Simulation summary

When the gas-phase dissociative electron attachment e⁻ + AlH3(NMe3) → AlH2(NMe3) + H⁻ is calculated with ωB97M-V//ωB97X-D3(BJ) (remark: not checked against measurements), the 0 K thermochemical limit for the reaction is 3.11 eV.
When the reaction O-H* + MoO2Cl2 → O-MoO2Cl* + HCl on TiN(111) covered by a complete O layer continuing the N sublattice, with H on one third of the O atoms (0.93 nm² slab cell, gas phase at 10 Pa) is calculated with transition-state theory on rev-vdW-DF2//r2SCAN+rVV10 (remark: not checked against measurements), the EA (Arrhenius) for volatile product desorption at 250 °C is 0.40 eV and the log10 k_des (k_des in s⁻¹) for the gaseous product at 250 °C is 11.3.
When (Bi, Ta) co-doped rutile TiO2 with 1 Bi and 1 Ta on Ti sites in 8 formula units (minimum-energy configuration among those examined, no residual stress, sp. gr. Cm, rutile parent-cell axes (a ≤ b)) is calculated with LDA (remark: not checked against measurements; the cell is polar, so this may be a frozen ferroelectric's response; undoped rutile TiO2 comes out much too soft; includes local shifts around the defects), the point-charge polarization with formal ionic charges is 17.3 μC cm⁻².
When the reaction HfCp(NMe2)3 → Hf(C5H5)(NMe2)2* + NMe2* (HfCp(NMe2)3 = (cyclopentadienyl)tris(dimethylamido)hafnium) at a full inhibitor layer of diethyl sulfide (bound by Et2S → C4H9S* + ½ H2; 2.7 per nm²), less one molecule per cell, on bare copper(111) (1.48 nm² slab cell, gas phase at 10 Pa) is calculated with transition-state theory on r2SCAN+rVV10 (remark: not checked against measurements; an unconfirmed saddle; the inhibitors move aside, over an unknown barrier; with estimated vibrations), the log10 of the forward prefactor in s⁻¹ at 250 °C, with the adsorbed state as the initial state is 9.8 and the log k (base 10, k in s⁻¹) for the surface reaction from the adsorbed state at 250 °C is -1.3.